r2SCAN+rVV10 predicts that monoclinic La5ScSe6 (No. 12) has a mean Bader charge (La) of 1.51 e, a mean Bader charge (Sc) of 1.64 e and a mean Bader charge (Se) of -1.53 e.
r2SCAN+rVV10 gives monoclinic Rb3Ce2BiSe6 (No. 12) a gap slope with pressure of -15.0 meV/GPa, a calculated gap slope with log volume of 0.56 eV, a calculated least direct gap slope with log volume of 0.54 eV, a log moment slope with log volume of 0.07 and a hydrostatic bulk modulus of 37.2 GPa.
r²SCAN predicts that TiNb2Ir3 (Cmmm) has a resistivity times mean free path along worst axis of 15.5 ×10⁻¹⁶ Ω m².
r²SCAN gives orthorhombic Y2Rh4In3 (No. 64) a mean Bader charge (Y) of 1.69 e, a mean Bader charge (Rh) of -1.04 e and a mean Bader charge (In) of 0.26 e.
r²SCAN predicts that tetragonal EuGaAl3 (No. 107) has an electrons per atom (filled shells, Ga 4p) of 2.3, a band centre from the Fermi level (filled shells, Ga 4p) of -3.35 eV, an electrons per atom (filled shells, Al 3p) of 2.1 and a band centre from the Fermi level (filled shells, Al 3p) of -3.69 eV.
r2SCAN+rVV10 gives rhombohedral LiPb2GaCl6 (No. 146) a mean Bader charge (Li) of 0.92 e, a mean Bader charge (Pb) of 1.35 e, a mean Bader charge (Ga) of 0.73 e and a mean Bader charge (Cl) of -0.72 e.
r2SCAN+rVV10 predicts that triclinic SbPS (No. 1) has an elastic constant (C24) of -1.8 GPa, an elastic constant (C25) of -1.3 GPa, an elastic constant (C26) of -1.8 GPa, an elastic constant (C34) of -22.7 GPa, an elastic constant (C35) of -2.7 GPa and an elastic constant (C36) of 4.4 GPa.
r2SCAN+rVV10 predicts that rhombohedral ordered LaTe0.5S0.5 (No. 166) has a calculated band gap of 0.00 eV.
r2SCAN+U gives Nb-1212 (Sr2GdCu2NbO8) (No. 140) a largest spin moment within a sphere of 6.88 μB, a mean spin splitting in the top 1 eV of filled states of 0.005 eV, a mean spin splitting in the bottom 1 eV of empty states of 0.00 eV and a best other order less best altermagnet of 0.0 meV per magnetic atom.
r2SCAN+rVV10 predicts that Mn2VS6 (C2/m) has a quadrupole coupling size (V) of 3.77 MHz and a highest NQR line (V) of 0.751 MHz.
r2SCAN + SOC predicts that monoclinic Sn2SCl2 (No. 11) has a valence spin splitting of 0.00 meV, a valence spin splitting coefficient α of 0.00 eV Å, a conduction spin splitting of 0.00 meV and a conduction spin splitting coefficient α of 0.00 eV Å.
r²SCAN predicts that monoclinic Ca3Cu3Ge (No. 12) has a states at the Fermi level per eV per atom of its element (Ca 3d) of 0.39, a states at the Fermi level per eV per atom of its element (Cu 3d) of 0.087, a states at the Fermi level per eV per atom of its element (Ge 4s) of 0.023 and a states at the Fermi level per eV per atom of its element (Ge 4p) of 0.69.
r2SCAN shifted to the HSE06 gap gives Ca3UP4 (P2/c) a refractive index at 589 nm (at 30° from c) of 3.28, a refractive index at 589 nm (at 50° from a) of 4.21 and a refractive index at 589 nm (along b) of 4.56.
r2SCAN+rVV10 gives monoclinic YTaS4 (No. 15) a nearest neighbours (Ta–S) of 2.26 Å and a nearest neighbours (Y–S) of 2.64 Å.
r²SCAN predicts that orthorhombic Sc4SnGeN (No. 63) has a shear modulus of 54.1 GPa, a Young's modulus of 137 GPa, a Poisson ratio of 0.26, a density of 4.72 g/cm³, a hydrostatic bulk modulus of 95.9 GPa and a universal anisotropy index of 0.59.
r²SCAN gives tetragonal Cu2MgSnSe4 (No. 111) a wavelength (dip in reflectance) of 520 nm and a reflectance (dip in reflectance) of 22 %.
HSE06 predicts that monoclinic Li2FeO3 (No. 12) has a calculated least direct gap of 2.30 eV.
r²SCAN predicts that monoclinic MnCu5Au6 (No. 10) has a volume of 14.8 Å³/atom.
r²SCAN gives ScRuIn5 (P4/mmm) a colour CIELAB (L*) of 77, a colour CIELAB (a*) of 2, a colour CIELAB (b*) of -3 and a colour CIELAB (C*) of 4.
r²SCAN gives tetragonal Ca2PdPt3Zn4 (No. 115) an electrons per atom (filled shells, Pd 4d) of 9.6, a band centre from the Fermi level (filled shells, Pd 4d) of -2.99 eV, an electrons per atom (filled shells, Pt 5d) of 9.4, a band centre from the Fermi level (filled shells, Pt 5d) of -3.16 eV, an electrons per atom (filled shells, Zn 3d) of 10 and a band centre from the Fermi level (filled shells, Zn 3d) of -7.28 eV.
r²SCAN predicts that trigonal Ta10Ge7 (No. 162) has an interband ε2 (3 eV) of 16 and an interband ε2 (5 eV) of 12.
r2SCAN+rVV10 gives triclinic C15H13NO4 (No. 2) a field gradient Vzz (N) of -5.54 ×10²¹ V/m², a field gradient's asymmetry (N) of 0.35, a quadrupole coupling size (N) of 2.74 MHz and a highest NQR line (N) of 2.29 MHz.
r²SCAN gives monoclinic YZnAl (No. 12) a field gradient Vzz (Y) of -3.66 ×10²¹ V/m², a field gradient's asymmetry (Y) of 0.57, a field gradient Vzz (Zn) of 3.52 ×10²¹ V/m², a field gradient's asymmetry (Zn) of 0.04, a quadrupole coupling size (Zn) of 10.4 MHz and a highest NQR line (Zn) of 3.11 MHz.
r²SCAN predicts that Mg5Ag6Sn (Cmmm) has an electrons per atom (filled shells, Ag 4d) of 9.9, a band centre from the Fermi level (filled shells, Ag 4d) of -5.56 eV, an electrons per atom (filled shells, Sn 5s) of 1.7, a band centre from the Fermi level (filled shells, Sn 5s) of -7.76 eV, an electrons per atom (filled shells, Sn 5p) of 3.8 and a band centre from the Fermi level (filled shells, Sn 5p) of -3.32 eV.
r²SCAN gives monoclinic MgAu5 (No. 12) (remark: metallic, and in good metals electrons carry most of the heat) a bulk over shear modulus of 5.69, a longitudinal sound speed of 3.22 km/s, a transverse sound speed of 1.22 km/s, a mean sound speed of 1.38 km/s, a Debye temperature of 159 K and a minimum lattice thermal conductivity of 0.47 W/(m K).
r2SCAN+rVV10 gives monoclinic RbCdPdBr6 (No. 5) an electron mass (along b) of 12 m_e, an electron mass (at 11° from the normal to the bc plane) of 14 m_e and an electron mass (at 11° from c) of 24 m_e.
r²SCAN predicts that B33 ZrNi (Cmcm) has a colour CIELAB (L*) of 78, a colour CIELAB (a*) of 0.00, a colour CIELAB (b*) of 3 and a colour CIELAB (C*) of 3.
r²SCAN predicts that orthorhombic Ca3Ag4Ga4 (No. 71) has a nearest neighbours (Ga–Ga) of 2.54 Å, a nearest neighbours (Ag–Ga) of 2.60 Å, a nearest neighbours (Ca–Ag) of 3.19 Å and a nearest neighbours (Ca–Ga) of 3.22 Å.
r²SCAN predicts that orthorhombic Ca6In5Ge (No. 65) has a reflectance (450 nm) of 54 %, a reflectance (550 nm) of 59 %, a reflectance (633 nm) of 67 % and a reflectance (650 nm) of 68 %.
r²SCAN gives orthorhombic Mg3Rh3Zn (No. 65) an energy of formation of -0.43 eV/atom.
r2SCAN + SOC predicts that C13H17NO3SSe2 (P-1) has a valence spin splitting of 0.00 meV, a valence spin splitting coefficient α of 0.00 eV Å, a conduction spin splitting of 0.00 meV and a conduction spin splitting coefficient α of 0.00 eV Å.
r2SCAN+rVV10 gives Cs4FeSe4 (P42/nmc) an electron density of states mass of 2.3 m_e, an effective density of conduction states at 300 K of 8.5e+19 per cm³, a distance to the next conduction band of its spin of 0.00 eV, a distance to the conduction bottom of the other spin of 1.20 eV, a hole mass of 2.3 m_e and a hole density of states mass of 4.2 m_e.